KRbLiHgF6 [P4/nmm] by GGA-PBEsol -> volume 14.8 Å³ per atom